formula & system & theory & remark & result \\
\hline
amorphous mixed oxide of indium, gallium and zinc in the atomic proportions 2:1:1 & In atom (bonded to 6 O; 3.44 Å from the defect) at an O vacancy holding one H (charge -1; as H on metal; the missing O was bonded to 1 In, 1 Ga and 1 Zn; nearest metals In at 2.2 Å, In at 2.6 Å, Ga at 3.3 Å, Zn at 3.6 Å and Ga at 3.8 Å) & HSE06 on r2SCAN geometries & such values missed their lab check, which had only other elements; a learned potential made the glass; it may ionize in a larger cell; metals trap two of the electrons, and in HSE06 such forms are almost never as stable as charge +1; includes a lasting rearrangement of the glass & QCC C_Q for In-115 -144 MHz \\
amorphous In-Ga-Zn oxide (In:Ga:Zn = 3:1:2) & In atom (bonded to 5 O at 2.09 to 2.27 Å), defect-free, quenched sample 1 & r2SCAN with semicore states & such values missed their lab check, which had only other elements; a learned potential made the glass & QCC C_Q for In-115 282 MHz \\
amorphous mixed oxide of indium, gallium and zinc in the atomic proportions 3:1:1 & In atom (bonded to 5 O; to 6 O without the defect; 2.66 Å from the defect) (the higher in coupling of 2 such) at an O vacancy (charge +2; the missing O was bonded to 4 In; nearest metals In at 2.4 Å, Ga at 2.4 Å, In at 2.6 Å, In at 2.7 Å and In at 2.7 Å) & r²SCAN & such values missed their lab check, which had only other elements; a learned potential made the glass; the structure isn't a minimum in HSE06; the sign means little, as η is near 1 & QCC C_Q for In-115 306 MHz; EFG asymmetry parameter η 0.95 \\
low-density amorphous structure of InGaZnO$_{4}$ at 4.75 grams per cubic centimetre & In atom (bonded to 5 O; 3.56 Å from the defect) at an O vacancy (charge 0; the missing O was bonded to 2 In and 1 Zn; nearest metals In at 1.8 Å, Zn at 2.2 Å, In at 2.5 Å, Ga at 3.3 Å and In at 3.6 Å) & LAK on r2SCAN geometries & such values missed their lab check, which had only other elements; a learned potential made the glass; includes a lasting rearrangement of the glass & QCC C_Q for In-115 343 MHz \\